First-principles data

one Ar atom on suspended graphene with a hexagonal hexavacancy whose 6 edge carbons are substituted with O; transition-state theory on HSE06-D3(BJ) on r2SCAN+rVV10 geometries (remark: not checked against measurements; rough, by a factor of ten or more; no tunnelling); log₁₀ of the per-pore translocation rate in s⁻¹ from gas at 25 °C and 1 bar -0.3; log₁₀ of the per-pore translocation rate in s⁻¹ from gas at 400 °C and 1 bar 3.4
bare Ru(0001), reaction BCl3 → BCl2* + Cl* (dissociative adsorption), 1.01 nm² cell; r2SCAN+rVV10 (remark: not checked against measurements); energy of adsorption before reaction, with negative values for bound states -1.97 eV; reaction energy with the separated reactants as the zero of energy, to the product -2.92 eV
Al-doped monoclinic HfO$_2$ (P21/c) with Al on 6.25% of cation sites and charge-compensating vacancies on 1.56% of O sites, polar-phase (001) in-plane lattice, ε$_∥$ = +1%, this phase in its lowest-energy epitaxial orientation, single quasirandom Hf$_{30}$Al$_2$O$_{63}$ supercell; r2SCAN+rVV10; mean Born charge of aluminum 3.32 e; mean Born charge of hafnium 5.09 e; mean Born charge of oxygen -2.53 e
single ruthenium atom on free-standing graphene with a C monovacancy under a 4% biaxial tensile strain; r2SCAN+rVV10 (remark: this method missed its lab check); E$_b$ at the lowest-energy site, relative to the free atom (positive = bound) 9.27 eV; energy of the transition state for crossing the sheet, with the free atom as zero -7.16 eV; formation energy at the most stable site, referenced to bulk Ru -2.59 eV; energy relative to bulk Ru at the transition state for passing through -0.49 eV; ΔE at the most stable site, relative to an adatom on the defect-free sheet -7.31 eV; energy change from an adatom on the pristine sheet to the transition state for crossing the sheet -5.20 eV
amorphous SiOₓ with x = 1.75 (modelled as Si40O70), reaction Si-O + HF → Si-F + H-O of one molecule with one Si-O bond, lowest found in a search over such bonds; rev-vdW-DF2 on r2SCAN+rVV10 geometries (remark: barely checked against measurements; the glass is a bond-switching model; probably about 0.2 eV too low, to judge by coupled cluster on molecules); reaction barrier measured from the free molecule and the empty glass 0.21 eV
V_O in amorphous Ga-Zn-O (Ga:Zn = 1:1 at. ratio), independent structural model 1 with 162 atoms; HSE06 (relaxed in HSE06) + transition-state theory with r2SCAN prefactors (remark: a learned potential made the glass; not checked against measurements); log10(D [cm²/s]) (q = +2, T = 100 °C) -26.4; log10(D [cm²/s]) (q = +2, T = 200 °C) -20.8; log10(D [cm²/s]) (q = +2, T = 300 °C) -17.2; log10(D [cm²/s]) (q = +2, T = 400 °C) -14.6
TaN in P-6m2, free-standing 0.43 nm thick (0001) film, 3 atomic layers, both faces Ta-terminated; PBEsol on rescaled r2SCAN geometries (remark: functionals differ widely on its moments); N(E$_F$) 1.13 states/(eV atom)
pristine TiN(100), reaction [C2H5O]* + HfCl4 → Cl* + [C2H5O]HfCl3 at a full inhibitor layer of ethanol (bound by EtOH → C2H5O* + ½ H2; 6.7 per nm²), less one molecule per cell,, supercell area 1.78 nm², p$_{gas}$ = 10 Pa; transition-state theory on r2SCAN+rVV10 (remark: not checked against measurements; from a constrained structure, not a true saddle; in the adsorbed product the ligand only bridges to the surface; the constraint may raise the top; the products lie above the transition state; with estimated vibrations); lg(k$_{rev}$/s⁻¹), T = 250 °C 1.9
tetragonal (P42/nmc) Hf0.5Zr0.5O2 with Gd on 6.25% of the cation sites and compensating vacancies on 1.56% of the O sites, clamped to the polar phase's (111) plane at +2% biaxial strain, in its own lowest orientation, one quasi-random Hf15Zr15Gd2O63 cell; PBEsol (remark: not checked against measurements; the tetragonal cell is distorted, and is tetragonal only on average); shortest axis of the pseudocubic unit cell 5.111 Å; intermediate edge length of the pseudocubic cell 5.144 Å; length of the longest pseudocubic cell edge 5.215 Å
gas-phase dissociation AlMe(AsH3) → Al(AsH3) + CH3; CCSD(T)//ωB97X-D3(BJ) (remark: not checked against measurements); D_0 2.92 eV
the gas-phase reaction CH3C(CH3)C(CH3)CH3 → CH3C(CH3)CCH3 + CH3; ωB97M-V//PBE0-D3(BJ) (remark: not checked against measurements); molar enthalpy of reaction at 298 K 405.3 kJ/mol
amorphous-phase InGaZnO$_4$, Zn atom (bonded to 4 O; 2.85 Å from the defect) at an O vacancy holding two H (charge +2; as one H on metal and a hydroxyl; the missing O was bonded to 3 In and 1 Zn; nearest metals In at 1.8 Å, Zn at 2.0 Å, In at 2.4 Å, In at 2.6 Å and Ga at 3.5 Å); HSE06 on r2SCAN geometries (remark: such values missed their lab check; a learned potential made the glass; includes a lasting rearrangement of the glass; the sign means little, as η is near 1); ⁶⁷Zn quadrupole coupling constant (C_Q) -9.2 MHz
V_O in amorphous In-Ga-Zn-O (In:Ga:Zn = 1:3:6 at. ratio), O coordination 1 Ga + 2 Zn, mean of 3 sites; HSE06 (remark: a learned potential made the glass; probably too shallow; leaves out levels buried in the valence band; some of its traps are shallow in r2SCAN, and may ionise in a larger cell); ε$_{def}$ − E$_{CBM}$ (occupied Kohn-Sham level), q = 0 -1.75 eV
the reaction COOH* → CO* + OH* on Si-terminated IrSi(011) (axes b < a < c); harmonic transition-state theory on r2SCAN+rVV10//rev-vdW-DF2 (remark: the same calculation in rev-vdW-DF2 missed its lab check on barriers; the saddle is mainly another motion than the bond's breaking); 200 °C forward rate constant, log10(k/s⁻¹) 1.6; 300 °C forward rate constant, log10(k/s⁻¹) 3.7; 400 °C forward rate constant, log10(k/s⁻¹) 5.1; log10 of the site-normalized backward rate constant in s⁻¹ at unit coverages, 300 °C -4.4
rubidium in #229, r2SCAN-optimized geometry; r2SCAN; G/A (ballistic) across (001) 0.285 ×10¹⁵ S/m²; G/A (ballistic) across (110) 0.283 ×10¹⁵ S/m²; G/A (ballistic) across (111) 0.284 ×10¹⁵ S/m²
LaCu$_4$P$_3$ in #129, r2SCAN-optimized geometry; PBEsol + Boltzmann transport with a constant mean free path (remark: the same calculation in r2SCAN missed its lab check); Hall carrier density at 295 K from the absolute value of the average Hall coefficient 0.611 ×10²² cm⁻³; Hall mobility at 295 K divided by the mean free path in nm 3.34 cm²/Vs
gaseous Zr(NCO)(OMe)3⁻, doublet, anion of: (isocyanato)trimethoxozirconium; ωB97X-D3(BJ); ZPVE 3.688 eV
model SiOCH: methylated a-SiO$_2$, 2.8 Si-CH$_3$ nm⁻², 1.4 OH nm⁻², bis(ethylcyclopentadienyl)ruthenium adsorbed on a full inhibitor layer of (dimethylamino)dimethyl(3,3,3-trifluoropropyl)silane (bound by SiMe2(C2H4CF3)(NMe2) + H* → SiC5H10F3* + C2H7N; 0.7 per nm²), A = 1.45 nm² per cell; transition-state theory on ωB97M-V//r2SCAN+rVV10 (remark: not checked against measurements; one patch of a glass that a learned potential made; the slab may have a lower form; with estimated vibrations); Arrhenius desorption activation energy of the intact molecule at 250 °C 0.71 eV; log10(k$_{des}$/s⁻¹) for molecular desorption at 150 °C 9.8; log10(k$_{des}$/s⁻¹) for molecular desorption at 250 °C 11.4; log10(k$_{des}$/s⁻¹) for molecular desorption at 350 °C 12.5
amorphous Si$_3$N$_4$, surface groups: 4.3 NH$_2$/nm² + 4.3 NH/nm², PCl3 adsorbed, A = 1.16 nm² per cell; ωB97M-V//r2SCAN+rVV10 (remark: not checked against measurements; one patch of a glass that a learned potential made; the adsorbed molecule has a nearly broken bond; the slab has a lower form); energy of molecular adsorption, with negative values meaning bound -0.88 eV
substitutional Ti on the Rh site at the Σ3 (111)[1$\bar{1}$0] symmetric tilt grain boundary of CsCl-type RhAl, solute concentration at the boundary of 1 atom/0.61 nm²; RPBE (remark: not checked against measurements; the fracture surfaces are metastable); effect of solute on work of separation, per solute atom, Rice-Wang (positive = cohesion-enhancing, negative = embrittling), ground-state solute site on either fracture surface -0.87 eV
YAl$_3$N$_4$ in #8, interstitial Na (Na$_{\mathrm{i}}$), ordered phase of the alloy; DD-RSH-CAM (remark: a lower state may be missing; a further charge may be stable; this method missed its lab check); most positive thermodynamically stable charge state 1 e; minimum stable charge q$_{min}$ 0.00 e
indium phosphide in #216, under [110] uniaxial tensile stress; r2SCAN; lateral strain in the [001] direction at 26.2% elongation -19.7 %; lateral strain in the [001] direction at 27.5% elongation -21.6 %
uncovered (110) face of molybdenum, band of the rock of CH2 bonded to C and S (mixed with the rock of CH3 bonded to C; one mode per cell) at the reacting site after the step EtSH → SEt* + H* (EtSH dissociates at a bond to H), in-plane cell area of 1.1 nm²; r2SCAN+rVV10 (remark: the product may have lower forms); relative weight of the specified vibration in the band 66 %
gas-phase ligand exchange Pt(acac)2 + AlH(CH3)2 → PtH(acac) + Al(acac)(CH3)2, acac: acetylacetonate; ωB97X-D3(BJ); internuclear separation of the reacting Pt–O bond in the first reactant 1.99 Å; MBO of the reacting Pt–O bond in reactant 1 1.21; net charge on the Pt atom in reactant 1 by Hirshfeld partitioning 0.34 e; length of the aluminum–hydrogen bond that reacts in the second reactant 1.59 Å; Al-H Mayer BO (reacting bond, reactant 2) 0.94; Hirshfeld charge at the Al center of the second reactant 0.55 e
amorphous Al2O3 with 7.2 OH per nm², reaction Mo(CO)6 → Mo(CO)5* + CO at a full inhibitor layer of trichloro(propyl)silane (bound by Si(nPr)Cl3 + H* → SiC3H7Cl2* + HCl; 2.7 per nm²), 1.11 nm² cell; optB88-vdW//r2SCAN+rVV10 (remark: not checked against measurements; a higher saddle may lie on the way; one patch of a glass that a learned potential made; the slab has a lower form); TS energy relative to separated reactants 2.48 eV; energy barrier with respect to the adsorbed state 3.44 eV
amorphous gallium-zinc oxide (1:5 Ga:Zn), O atom (bonded to 1 Ga and 2 Zn; 3.94 Å from the defect) at interstitial H (charge -1; as H on metal; nearest metals Ga at 1.6 Å, Zn at 2.0 Å, Zn at 2.8 Å, Zn at 2.9 Å and Zn at 3.1 Å); r2SCAN (remark: such values missed their lab check; a learned potential made the glass; usually not the lowest form at this charge; includes a lasting rearrangement of the glass; the sign means little, as η is near 1); ¹⁷O QCC (C_Q) -4.41 MHz; EFG tensor asymmetry 0.97
HfO2 in Pca21, C on O's site, charge -1, spin 1/2, on the O site with 4 Hf at a mean 2.18 Å, about C1 symmetry, nucleus: Hf with 6 O at 2.04 to 2.28 Å and 1 C at 2.19 Å, 2.19 Å from the atom with the most spin; DD-PBE0 on HSE06 geometries (remark: the electron may be partly the host's own; the isotropic part lacks core polarization); ¹⁷⁷Hf isotropic hyperfine parameter a$_{iso}$ 60.3 MHz; b(¹⁷⁷Hf) in A∥ = a + 2b 7.44 MHz
non-crystalline SiCN hydrogenated to 39 at.% H (cell formula Si$_{36}$N$_{22}$C$_{28}$H$_{54}$), one Ne atom, most favorable site in one cell, center to nearest glass atom 2.41 Å before insertion, shortest contact after insertion 2.54 Å for Ne–H; PBE0-D3(BJ) on r2SCAN+rVV10 geometries (remark: not checked against measurements; the glass is a bond-switching model); ΔE$_{sol}$ (free gas → dissolved state, negative if exothermic) -0.06 eV
a free-standing (010) film of 6 cation layers cut from polar orthorhombic (Pca21) Hf0.5Zr0.5O2, polar axis c, Hf and Zr in alternate planes, with 1 HF taken up on each face per 27 Å² cell; r2SCAN+rVV10 (remark: not checked against measurements); mean bond length in cation plane 1 from each surface, averaged over both sides 2.087 Å; mean bond length in cation plane 2 from each surface, averaged over both sides 2.140 Å; mean bond length in cation plane 3 from each surface, averaged over both sides 2.143 Å
copper interstitial in amorphous Si$_3$N$_4$, averaged over cells with only the lowest-energy site of each counted; r2SCAN (remark: not checked against measurements; a learned potential made the glass; the guest binds to a flaw of the glass in some cells; inside a band); E(2+/+) - E$_{VBM}$ -0.09 eV
Si(100)-(2×1), with one Cl on each dimer atom, etch step (*Ge)2(*SiCl)SiCl + Cl(g) → (*Ge)2SiCl2 + *SiCl• (Cl• breaking the Si-Si dimer bond; Ge in place of two of the site's Si neighbours), 1.18 nm² cell; rev-vdW-DF2//r2SCAN+rVV10 (remark: not checked against measurements; other bonds change too; without the halogen atom's spin-orbit coupling); reaction energy with the separated reactants as the zero of energy -1.55 eV
InGaZnO$_4$:La (R3m, 25% substitution on the Zn site, [La] = 3.1×10²¹ cm⁻³), non-SOC calculation, crystal with distinct Ga and Zn layers, ordered array of charge-neutral dopants, undoped lattice constants from r2SCAN; HSE06 on r2SCAN geometries (remark: this method missed its lab check); Moss–Burstein shift from rigid-band filling of the pure host to the same electron concentration 2.012 eV; rigid-band conductivity effective mass of the pure host at the same free-electron density 0.637 m0; bare plasma energy for the same number of electrons in the rigid bands of the undoped host 2.58 eV